Computed values

Within r2SCAN + spin-orbit coupling, KMgCoH6 (#149) is found to have a valence spin splitting of 97 meV and a conduction spin splitting of 12 meV.
Ca5SnTe6 (#12) was studied in r2SCAN + spin-orbit coupling, where its valence spin splitting equals 0.00 meV, its valence spin splitting coefficient α equals 0.00 eV Å, its conduction spin splitting equals 0.00 meV and its conduction spin splitting coefficient α equals 0.00 eV Å.
C19H15N3O3 (P-1) was studied in r2SCAN + spin-orbit coupling, where its valence spin splitting equals 0.00 meV, its valence spin splitting coefficient α equals 0.00 eV Å, its conduction spin splitting equals 0.00 meV and its conduction spin splitting coefficient α equals 0.00 eV Å.
Within r2SCAN + spin-orbit coupling, RbLiZrTe3 (P21/m) is found to have a valence spin splitting of 0.00 meV, a valence spin splitting coefficient α of 0.00 eV Å, a conduction spin splitting of 0.00 meV and a conduction spin splitting coefficient α of 0.00 eV Å.
In6Sn8S19 (#1) was studied in r2SCAN + spin-orbit coupling, where its valence spin splitting equals 1 meV and its conduction spin splitting equals 6 meV.
Within r2SCAN + spin-orbit coupling, K3Mg2HgF9 (#164) is found to have a valence spin splitting of 0.00 meV, a valence spin splitting coefficient α of 0.00 eV Å, a conduction spin splitting of 0.00 meV and a conduction spin splitting coefficient α of 0.00 eV Å.
Within r2SCAN + spin-orbit coupling, RbSrBr3 (#148) is found to have a valence spin splitting of 0.00 meV, a valence spin splitting coefficient α of 0.00 eV Å, a conduction spin splitting of 0.00 meV and a conduction spin splitting coefficient α of 0.00 eV Å.
Cs2RbTlF6 (#225) was studied in r2SCAN + spin-orbit coupling, where its valence spin splitting equals 0.00 meV, its valence spin splitting coefficient α equals 0.00 eV Å, its conduction spin splitting equals 0.00 meV and its conduction spin splitting coefficient α equals 0.00 eV Å.
ordered RbI0.5Br0.25Cl0.25 (#10) was studied in r2SCAN + spin-orbit coupling, where its valence spin splitting equals 0.00 meV, its valence spin splitting coefficient α equals 0.00 eV Å, its conduction spin splitting equals 0.00 meV and its conduction spin splitting coefficient α equals 0.00 eV Å.
Na2PtBr6 (#148) was studied in r2SCAN + spin-orbit coupling, where its valence spin splitting equals 0.00 meV, its valence spin splitting coefficient α equals 0.00 eV Å, its conduction spin splitting equals 0.00 meV and its conduction spin splitting coefficient α equals 0.00 eV Å.
Within r2SCAN + spin-orbit coupling, CsAgPbF6 (#149) is found to have a valence spin splitting of 6 meV and a conduction spin splitting of 0.00 meV.
Within r2SCAN + spin-orbit coupling, CaYO(BO3) (#62) is found to have a valence spin splitting of 0.00 meV, a valence spin splitting coefficient α of 0.00 eV Å, a conduction spin splitting of 0.00 meV and a conduction spin splitting coefficient α of 0.00 eV Å.
Within r2SCAN + spin-orbit coupling, K3YSc2S6 (#12) is found to have a valence spin splitting of 0.00 meV, a valence spin splitting coefficient α of 0.00 eV Å, a conduction spin splitting of 0.00 meV and a conduction spin splitting coefficient α of 0.00 eV Å.
Ca2LaTaN4 (#31) was studied in r2SCAN + spin-orbit coupling, where its valence spin splitting equals 17 meV, its valence spin splitting coefficient α equals 0.26 eV Å and its conduction spin splitting equals 0.00 meV.
Within r2SCAN + spin-orbit coupling, K4ThO4 (#12) is found to have a valence spin splitting of 0.00 meV, a valence spin splitting coefficient α of 0.00 eV Å, a conduction spin splitting of 0.00 meV and a conduction spin splitting coefficient α of 0.00 eV Å.
In2S3 (#11) was studied in r2SCAN + spin-orbit coupling, where its valence spin splitting equals 0.00 meV, its valence spin splitting coefficient α equals 0.00 eV Å, its conduction spin splitting equals 0.00 meV and its conduction spin splitting coefficient α equals 0.00 eV Å.